Calculated properties

## monoclinic HfO2 (space group P21/c), Mg_Hf center
r²SCAN results
unpaired electron count at charge 0: 0.0
unpaired electron count at charge -1: 1
unpaired electron count at charge -2: 0.0

## decomposition CH2N* → HCN* + H* over Si-terminated PtSi(011), indexed with b < a < c
r²SCAN+rVV10//rev-vdW-DF2 results
remark: the same calculation in rev-vdW-DF2 missed its lab check
activation barrier relative to the adsorbed reactant: 1.09 eV

## Si(100)-(2×1), with one OH and one H on each dimer, and every OH on the same side of the row, B atom (in BCl2; bonded to 2 Cl, and to O of the surface) of reacted BCl3 (split into BCl2HO (with OH from the slab, with no bond to the surface) and Cl (on Si)), coverage 0.85 per nm²
HSE06 ΔSCF on r²SCAN+rVV10 geometries results
remark: not checked against measurements; other products may be lower
B 1s XPS peak shift in binding energy, referenced to B with 3 bonded Cl neighbours in BCl3 vapour: -2.51 eV

## alpha-Al2O3 (space group R-3c), Ni_i center, lowest-energy state along the hop path
PBEsol results
remark: not checked against measurements
lowest eigenvalue of the elastic dipole tensor in charge state 0 (positive for lattice expansion): 15.6 eV
second-largest principal component of the elastic dipole tensor for charge state 0 (positive if the defect expands the lattice): 17.3 eV
maximum eigenvalue of the elastic dipole tensor Pij for q = 0 (positive = expansive): 22.9 eV

## Si0.5Ge0.5(100)-(2×1) with its dimer atoms each bearing one F, etch step F2(g) → F (on a further Ge and a further Si) + F (on the site's own Si), with the surface's Ge-Si parted (the first reaction of F2 near the Si-Ge dimer bond of (*Ge)2(*GeF)SiF), reactant-state bonds at one Ge centre: r(Ge–F) = 1.74 Å, r(Ge–Si) = 2.40/2.41/2.46 Å, cell area = 1.22 nm²
transition-state theory on r²SCAN+rVV10 results
remark: this method missed its lab check on barriers; another bond may react more easily; one random arrangement of the alloy; the saddle may be that of another motion
lg(r/s⁻¹) per free surface site at 250 °C, starting from the gas at a pressure of 1 Torr: 4.7
lg(r/s⁻¹) per free surface site at 600 °C, starting from the gas at a pressure of 1 Torr: 4.5

## wurtzite ZnO with 16.7% Mg on the cation sublattice, fully relaxed, single Zn40Mg8O48 SQS
HSE06 results
remark: not checked against measurements
stiffened longitudinal acoustic velocity along c: 6.64 km s⁻¹

## gas-phase electron-impact dissociative ionization e + AsFBr2 → AsBr2⁺ + F + 2e
ωB97M-V//ωB97X-D3(BJ) results
remark: not checked against measurements
reaction threshold energy from thermochemistry at 0 K: 12.83 eV

## gas-phase dissociation W(vinyl)Cl5⁺ (rearranged) → W(vinyl)Cl4 + Cl⁺
ωB97M-V//ωB97X-D3(BJ) results
remark: not checked against measurements
dissociation energy (T = 0 K): 7.44 eV

## amorphous In-Zn oxide (In:Zn = 5:1), O atom (neighbours In at 2.08 Å (which has 5 O), In at 2.11 Å (5 O), In at 2.27 Å (6 O), In at 2.27 Å (5 O)), defect-free, quenched sample 2
r²SCAN ΔSCF results
remark: not checked against measurements; a learned potential made the glass
core-electron binding energy shift ΔCEBE of O 1s from the O mean in the defect-free film: 0.47 eV

## barium-doped HfO2 in the polar Pca2_1 phase, Ba on 3.12% of cation sites with compensating V_O on 1.56% of O sites, (111) layer biaxially strained by -3%, one Hf31BaO63 quasirandom cell, no configurational averaging
HSE06 on r²SCAN+rVV10 geometries results
remark: not checked against measurements
theoretical energy band gap (counting any defect levels): 5.49 eV

## amorphous InGaZnO4, O atom (bonded to 1 In, 1 Ga and 1 Zn; 2.87 Å from the defect) at interstitial H (charge -1; as H on metal; nearest metals Ga at 1.6 Å, Ga at 2.1 Å, Zn at 3.3 Å, In at 3.3 Å and Ga at 3.3 Å)
r²SCAN results
remark: not checked against measurements; a learned potential made the glass; usually not the lowest form at this charge; without the cell's charged background, about 0.2 eV higher per unit of positive charge; with the core hole its sign may differ
ΔEB(O 1s, initial state) with respect to the pristine-film O average: -0.47 eV
initial-state oxygen 1s core-electron binding energy minus that of the same atom without the defect: -0.23 eV

## hydrogenated amorphous silicon carbide (SiC:H) with 42% H (modelled as Si40C44H60), reaction Si-H + NH3 → Si-NH2 + H2 of one molecule with one Si-H bond, at one 1.49 Å bond picked for a low transition state, with the attacked Si bonded to 1 H and 3 C, and the leaving H to 1 Si
rev-vdW-DF2 on r²SCAN+rVV10 geometries results
remark: not checked against measurements; the glass is a bond-switching model
pre-reaction complex (PRC) formation energy from the free gas molecule and the empty glass host: -0.30 eV

## wurtzite Al0.67Sc0.33N with La on 8.33% of the cation sites, (0001) film at +1% biaxial strain, one quasi-random Al28Sc16La4N48 cell, lowest unconstrained path found for polarization reversal in 48 formula units
r²SCAN+rVV10 results
volume per cation site (TS): 25.12 Å³
c/a ratio at the transition state: 1.526
theoretical energy band gap (at the transition state): 2.68 eV

## gas-phase conversion of Ir(acac) into IrH(acac)(OH) by oxidative addition of H2O, acac: acetylacetonate
r²SCAN-D4//ωB97X-D3(BJ) results
remark: the same calculation in ωB97M-V missed its lab check on transition metals' reaction enthalpies
ΔH_rxn at 298 K: -190.7 kJ mol⁻¹

## the reaction cyclo[CCHCH(O)CHCHCH]* + O* → cyclo[CCCH(O)CHCHCH]* + OH* on Ru(10-15)
rev-vdW-DF2 results
remark: this method missed its lab check
activation energy Ea (reference: reactants adsorbed separately): 1.26 eV

## gaseous ReCl2, name: rhenium dichloride
PBE0-D3(BJ)//ωB97X-D3(BJ) results
remark: not checked against measurements
first vertical ionization energy: 9.37 eV
AIE: 8.82 eV
VEA: 2.04 eV
electron affinity E(optimized neutral) − E(optimized anion): 2.05 eV
anion vertical detachment energy: 2.09 eV

## Ga-doped 3C-SiC (F-43m, 4.5×10²⁰ cm⁻³, 0.926% of Si sites substituted), periodic charge-neutral doping, pristine r2SCAN lattice constants, SOC not included
TASK on r²SCAN geometries results
remark: not checked against measurements
rms hole–defect scattering matrix element of the dopant multiplied by supercell volume Ω, for q = 0.48 Å⁻¹ at 0.05 eV from the valence band maximum: 72 eV Å³

## gas-phase dissociation Sn(OH)(dmap) → Sn(dmap) + OH, dmap: 1-dimethylamino-2-propoxo
PBE0-D3(BJ)//ωB97X-D3(BJ) results
remark: not checked against measurements
BDE(0 K): 3.98 eV

## cubic O3Y2 (space group Ia-3), interstitial Ga diffusion, path: the lowest for long-range travel, charge +1
PBEsol results
remark: not checked against measurements
diffusion barrier: 0.46 eV

## splitting of Rh(C2H4)Cl2* into RhCl2* + C2H4* on the mixed aluminum/rhodium-terminated RhAl(110) surface
harmonic transition-state theory on rev-vdW-DF2 results
remark: this method missed its lab check on barriers; DFT didn't follow the whole path
log₁₀ of the forward rate constant kf (s⁻¹) at 200 °C: 7.8
log₁₀ of the forward rate constant kf (s⁻¹) at 300 °C: 8.8
log₁₀ of the forward rate constant kf (s⁻¹) at 400 °C: 9.5
log10 kb (s⁻¹ per site, unit coverages) at 300 °C: 5.1

## an adlayer of SiCl on Si-terminated hexagonal MoSi2(10-11), 1.07 nm² cell
rev-vdW-DF2 results
remark: not checked against measurements; at best metastable in rev-vdW-DF2
average formation energy per adsorbate at a coverage of 11.2 nm⁻², relative to gas-phase SiH4, HCl and H2: -0.86 eV

## amorphous HfO2 on amorphous InGa3Zn2O8, O atom (bonded to 1 Ga at 1.82 Å and 2 Zn at 1.84 to 1.94 Å; 1.3 Å into the amorphous InGa3Zn2O8 from the interface) in a stack
r²SCAN ΔSCF on HSE06 geometries results
remark: atoms' shifts narrowly missed their lab check; one small model of the interface
core-level shift (CLS) of O 1s from its mean binding energy at interior sites of the amorphous InGa3Zn2O8: -0.98 eV

## gaseous HfCp2H, name: bis(cyclopentadienyl)hydridohafnium
ωB97M-V without VV10//ωB97X-D3(BJ) results
remark: not checked against measurements
mean static electronic polarizability volume α′: 21.5 Å³

## Ge•(Si₂Ge) dangling bond near the relaxed Si0.5Ge0.5(001)/SiO2 boundary, 0.9 Å into the Si0.5Ge0.5 from interface 1, total charge 0, reaction: Ge• + H2O → Ge-OH + H
r²SCAN+rVV10 results
remark: one path at one site in one model; the released atom ends up bonded, not free; not checked against measurements
forward energy barrier: 0.92 eV